Simulation summary

Crystal	Symmetry	Case	Theory	Remark	Result
IrRuCu2Al4	P3m1	-	optB88-vdW	doubtful: it includes the strain energy of another functional's geometry	energy of formation -0.40 eV per atom
β-W	-	-	EAM (force field)	-	lowest optical phonon at the zone centre (negative if imaginary) 91.38 cm⁻¹
orthorhombic NaPSSe<sub>2</sub>	Immm	-	GGA-PBEsol	-	lowest optical phonon at the zone centre (negative if imaginary) -59.63 cm⁻¹
rhombohedral Cd<sub>5</sub>STe<sub>4</sub>	R3m	uniaxial [1-100] strain of -1.6%	GGA-PBEsol	without LO-TO splitting	top optical phonon 266 cm⁻¹
monoclinic InSbS<sub>4</sub>	C2/m	-	r²SCAN	doubtful	mean electron mass 0.63 electron masses
tetragonal Li<sub>2</sub>Na<sub>2</sub>SSe	P4mm	-	r²SCAN	-	computed smallest direct gap 3.521 eV
Na3H2At	I4/mmm	-	MS-PBEl	-	mean electron mass 0.47 electron masses
trigonal AlNaS<sub>2</sub>	P-3m1	-	PET-OMat-S (machine-learned potential)	-	elastic constant C44 24.70 GPa; Poisson's ratio (Hill average) 0.248; longitudinal speed of sound in a polycrystal 6.385 km/s; transverse speed of sound in a polycrystal 3.695 km/s; elastic Debye temperature 463.0 K
ZrRhAs	F-43m	-	r²SCAN	-	density 7.982 g/cm³; mean distance to the nearest neighbour 2.629 Å; lattice constant a 6.072 Å; mean distance from the Zr site to its 4 nearest neighbours 2.629 Å
cubic BiAgBaSr	F-43m	-	PET-OMAD-S (machine-learned potential)	-	energy of formation -0.62 eV per atom
orthorhombic Sr<sub>4</sub>Ba<sub>3</sub>O<sub>7</sub>	Immm	-	r²SCAN+D4	-	computed band gap 2.86 eV
tetrarooseveltite (BiAsO<sub>4</sub>)	-	-	PET-MAD-S 1.6 (machine-learned potential)	-	lowest optical phonon at the zone centre (negative if imaginary) 78.67 cm⁻¹
orthorhombic CdCs<sub>2</sub>Te<sub>2</sub>	Ibam	-	HSE	-	computed band gap 2.73 eV
orthorhombic Ni<sub>4</sub>Sc<sub>2</sub>BCSi<sub>2</sub>	Amm2	-	vdW-DF3-opt2	-	volume 11.6 Å³ per atom
triclinic C<sub>2</sub>INO	P-1	-	PET-OMat-S+D3(BJ) (machine-learned potential)	-	lowest optical phonon at the zone centre (negative if imaginary) 51.23 cm⁻¹
Ag4SrP2	R-3m	-	MS-B86bl	-	density of states within about 0.2 eV of the Fermi level 0.095 states/eV per atom